DFT results

Q: What does r2SCAN shifted to the HSE06 gap give for RbCeO(AsO4) [C2/c]?
A: The n (λ = 589 nm, E nearly ⊥ bc) is 1.76, the refractive index along the b axis at 589 nm is 1.81 and the n at 589 nm along the indicatrix axis 3° from the crystallographic c axis is 1.95.

Q: What does r²SCAN give for strontium palladium copper germanide (Sr2Pd3CuGe4) [P-4m2]?
A: The 4d-projected local density of states at the Fermi level per eV per strontium atom is 0.41, the 4d-projected local density of states at the Fermi level per eV per palladium atom is 0.26, the 3d-projected local density of states at the Fermi level per eV per copper atom is 0.16, the 4s-projected local density of states at the Fermi level per eV per germanium atom is 0.050 and the 4p-projected local density of states at the Fermi level per eV per germanium atom is 0.52.

Q: What does r²SCAN give for SrTiPd2 intermetallic [P4/mmm]?
A: The ħω_p is 3.82 eV, the Fermi velocity v_F (rms) is 3.92 ×10⁵ m/s, the product of resistivity and mean free path is 14.5 ×10⁻¹⁶ Ω m², the plasma frequency along the direction where it is lowest is 2.57 eV, the highest plasma frequency ω_p in any direction is 4.31 eV and the product of bulk resistivity and mean free path (ρ_0λ) along the optimal axis is 12.4 ×10⁻¹⁶ Ω m².

Task: estimate the r²SCAN result for Sr3In2Sn2 intermetallic [Immm].
Answer: heat of formation -0.69 eV per atom

Task: estimate the r2SCAN+rVV10 shifted to the HSE06 gap result for potassium holmium protactinium sulfide (K2Ho2PaS6) [C2/m].
Answer: static refractive index n(0) 2.12, electronic part of the relative permittivity (ε_el) 4.50, refractive index at a wavelength of 589 nm 2.42, long-wavelength refractive-index anisotropy 0.184, refractive-index anisotropy at 589 nm 0.502 and photon energy at which the direct absorption coefficient reaches 1 μm⁻¹ 1.99 eV

Task: estimate the r²SCAN result for Y4ZrPd15 intermetallic [P4/mmm].
Answer: average Bader charge of Y 1.73 e, average Bader charge of Zr 1.82 e and average Bader charge of Pd -0.58 e

Q: What does r²SCAN give for CrAu8Ga2 intermetallic [C2/m]?
A: The heat of formation is -0.07 eV per atom.

Task: estimate the r²SCAN result for copper magnesium sulfide (Cu6MgS6) [R-3m].
Answer: dip position in the reflection spectrum 710 nm and R_min at the reflectivity dip 8 %

Task: estimate the r2SCAN+U result for Ni2O7S [Pmn2_1].
Answer: effective mass of holes in the c direction 4.5 mₑ, effective mass of holes in the a direction 5.0 mₑ and m_h* along b 35 mₑ

Task: estimate the r2SCAN+rVV10 result for rubidium lanthanum cerium sulfide (Rb2LaCeS4) [P2/m].
Answer: nearest-neighbour Ce–S distance 2.88 angstrom, nearest-neighbour La–S distance 2.91 angstrom and nearest-neighbour Rb–S distance 3.35 angstrom

Task: estimate the r²SCAN result for La2MnRu2 intermetallic [Immm].
Answer: average Bader charge of La 1.21 e, average Bader charge of Mn 0.26 e and average Bader charge of Ru -1.34 e

Q: What does r²SCAN give for Al6YSi18O2N30 [P1]?
A: The magnetic moment per atom is 0.00 μB/atom.

Task: estimate the r²SCAN result for ReAl6 [Cmcm].
Answer: heat of formation -0.21 eV per atom

Q: What does r2SCAN+rVV10 give for rubidium silver manganese telluride (RbAgMnTe2) [Cmme]?
A: The principal component of the electric field gradient at the rubidium site is 1.79 ×10²¹ V/m², the η_Q(Rb) is 0.22, the magnitude of the Rb quadrupole coupling constant is 5.77 MHz, the highest nuclear quadrupole resonance frequency of rubidium is 2.91 MHz, the principal component of the electric field gradient at the silver site is -17.7 ×10²¹ V/m² and the η_Q(Ag) is 0.31.

Q: What does r²SCAN give for PtCu5Au2 intermetallic [I4/mmm]?
A: The CIE L* is 83, the CIELAB a* (+ red, − green) is 1, the CIE 1976 b* coordinate is 6 and the colour coordinate C* (CIELAB) is 6.

Q: What does r2SCAN+U+rVV10 give for MnTlH2Cl8 [C2/m]?
A: The V/N is 22.9 Å3/atom.

Q: What does r2SCAN+rVV10 give for SnSbSe3 [P2_1/m]?
A: The reflectance (λ = 450 nm) is 48 %, the reflectance (λ = 550 nm) is 48 %, the reflectance (λ = 633 nm) is 49 % and the reflectance (λ = 650 nm) is 49 %.

Q: What does r²SCAN give for iron palladium nitride (Fe6Pd12N) [R-3m]?
A: The resistivity × MFP, worst axis is 25.6 ×10⁻¹⁶ Ω m² and the spin polarisation of the current is 50 %.

Task: estimate the r²SCAN result for CrFe2Ir intermetallic [I-4m2].
Answer: interband imaginary permittivity ε″ at 0.5 eV 48, interband imaginary permittivity ε″ at 0.75 eV 44, interband imaginary permittivity ε″ at 1 eV 35, interband imaginary permittivity ε″ at 1.25 eV 32, interband imaginary permittivity ε″ at 1.5 eV 37 and interband imaginary permittivity ε″ at 2 eV 35

Task: estimate the r²SCAN result for uranium cobalt antimonide (U3Co3Sb4) [I-43d].
Answer: volume magnetization μ_0M 0.17 T and spin polarization at the Fermi level 100 %

Task: estimate the r²SCAN result for MoZn3 [P63/mmc].
Answer: CIE L* 75, CIELAB a* (+ red, − green) 1, CIE 1976 b* coordinate 1 and colour coordinate C* (CIELAB) 2

Q: What does r²SCAN give for cesium manganese arsenide (CsMn4As3) [P4/mmm]?
A: The heat of formation is -0.59 eV per atom.

Task: estimate the r²SCAN result for SrAg2In5 [Immm].
Answer: reflectance (λ = 450 nm) 68 %, reflectance (λ = 550 nm) 75 %, reflectance (λ = 633 nm) 75 % and reflectance (λ = 650 nm) 76 %

Task: estimate the r²SCAN result for BaPt2Al intermetallic [Pmmn].
Answer: unscreened free-electron (Drude) plasma energy 4.32 eV, minimum Drude plasma frequency over polarization directions 1.61 eV, lowest plasmon energy 10.93 eV, Q_LSP (−ε′/ε″) at 633 nm 0.28, total solar absorptance of an opaque surface 46 % and luminous transmittance of a 10 nm thick film 34 %